Computed values

1. Co2PdPtNi8 (space group C2/m): PBEsol energy of mixing from CoPdNi4 and CoPtNi4 in the Cmmm structure -2.286 meV/atom, Poisson's ratio (Hill average) 0.295, longitudinal speed of sound in a polycrystal 5.873 km/s, transverse speed of sound in a polycrystal 3.168 km/s, elastic Debye temperature 470.2 K